DFT results

We ran time-dependent r2SCAN on Gd₃MgO in Pm-3m and found that its position of the main maximum of −Im(1/ε) in TD-DFT is 13.4 eV.

We ran optB86b-vdW on CaIrSn₂ in Cmcm and found that its calculated electronic band gap is 0.00 eV.

We ran HSE06+D3 on P₂S₃ in P2₁/c and found that its formation energy from the elements is -0.17 eV atom⁻¹. In experiments on P2S3 (phase not stated), the formation enthalpy is -19.2 kcal/mol, or -0.167 eV/atom (relative to white phosphorus).

We ran G0W0@r2SCAN (with r2SCAN's spin-orbit coupling added) on InB3O6 in C2 and found that its calculated G0W0+SOC direct band gap is 7.11 eV and its calculated G₀W₀+SOC gap difference E_g(direct) − E_g(fundamental) is 0.38 eV.

We ran r2SCAN, for the best-conducting or the mean polarisation on La₃Bi₃O₁₁ in Pn-3 and found that its lowest plasmon energy (best-conducting or mean polarization) is 0.94 eV.

When Mg₃TeSe₂ in Cc is calculated with r2SCAN, the G is 16 GPa and the Young's modulus E is 43 GPa.

When MnSbSe2Cl in C2/m is calculated with r2SCAN, the formation energy from the elements is -0.81 eV atom⁻¹.

When In₆Se₃S₂ in P2₁/m is calculated with r2SCAN+rVV10, the formation energy from the elements is -0.49 eV atom⁻¹.

We ran r2SCAN on Cs₂MnS₂ in Ibam and found that its formation energy from the elements is -1.34 eV atom⁻¹.

When MgZnTeS in P3m1 is calculated with r2SCAN+rVV10, the mass per unit volume is 4.07 g/cm³, the signed distance to the hull of all other phases (positive above) is 77 meV per atom and the cohesive energy (E_coh) is 3.31 eV atom⁻¹.

When NbCoGe in F-43m is calculated with r2SCAN, the G is 108 GPa and the Young's modulus E is 274 GPa.

When Ag₇Zr₆F₃₁ in R-3 is calculated with PBE0, the net spin moment is 0.00 μB per atom.

When Tb(SH)S in P2₁/m is calculated with r2SCAN (remark: 4f levels left out), the calculated electronic band gap is 2.46 eV.

When Cd₂Zn in Fm-3m is calculated with r2SCAN, the mass per unit volume is 7.50 g/cm³, the signed distance to the hull of all other phases (positive above) is 64 meV per atom, the cohesive energy (E_coh) is 1.14 eV atom⁻¹ and the DOS at the Fermi level is 0.34 per eV per atom.

When TeSO₅ in P-1 is calculated with r2SCAN, the formation energy from the elements is -1.21 eV atom⁻¹.

We ran HSEsol on MgP₂ in Pna2₁ and found that its calculated minimum vertical gap between the valence and conduction bands is 2.24 eV, its mass per unit volume is 2.10 g/cm³ and its signed distance to the hull of all other phases (positive above) is 73 meV per atom.

We ran Meep, on r2SCAN with the gap of G0W0@r2SCAN on Ga₂Te₃ in Cc (gap: G0W0, wavelength: 532, pitch: 239, height: 266) and found that its metalens zone efficiency at 532 nm is 11 %.

We ran PBEsol on TaPt in Pmma and found that its net spin moment is 0.00 μB per atom.

When NaLiGa₂Si₄O₁₂ in C2 is calculated with HSE06, the volume is 10.4 Å^3/atom.

We ran strained cells' stresses (r2SCAN) on Cu₂ZnSiTe₃S in Cm and found that its longitudinal elastic modulus (AMSET input) is 102 GPa.

When CuHg₂AlTe₄ in I-42m is calculated with r2SCAN+rVV10, the bulk elastic modulus is 50 GPa.

We ran r2SCANh on ZnBeO₂ in I-42d and found that its static k value is 8.2.

We ran r2SCAN+U on LiNiVO4 in Imma and found that its bulk elastic modulus is 139 GPa.

We ran HSE06 on Y₃GaO₆ in Cmc2₁ and found that its formation energy from the elements is -3.30 eV atom⁻¹.

When Cd3ZnTe4 in P-43m is calculated with HSE06, the calculated minimum vertical gap between the valence and conduction bands is 1.70 eV.

We ran phonons at Γ and the response to a field (r2SCAN+rVV10) on CdBe₄Te₅ in I-4 (temperature: 900, bands: hse06, carriers: electrons, doping: 19) and found that its ε_static as supplied to AMSET is 8.9 and its effective polar optical phonon energy ħω_po is 35 meV.

We ran r2SCAN on Cu₃GeSe₄ in I-42m and found that its ρ(300 K) for 8 nm × 8 nm wire from r2SCAN is 59.4 μΩ·cm.

When NaBaY(BO₃)₂ in R-3 is calculated with r2SCAN, the net spin moment is 0.00 μB per atom.

When TiTeSe in C2/m is calculated with r2SCAN+D4, the G is 20 GPa and the Young's modulus E is 48 GPa.

When Ti7W8 in P42/mnm is calculated with r2SCAN, the mass per unit volume is 12.19 g/cm³, the signed distance to the hull of all other phases (positive above) is 110 meV per atom, the cohesive energy (E_coh) is 6.38 eV atom⁻¹ and the DOS at the Fermi level is 0.81 per eV per atom.

When pyrochlore Lu₂Ge₂O₇ in Fd-3m is calculated with r2SCAN, the net spin moment is 0.00 μB per atom.

When Hf2ZrN4 in Cmcm is calculated with a fit to the RPA's screening (on r2SCAN's bands), the range-separation parameter is 1.47 Å⁻¹.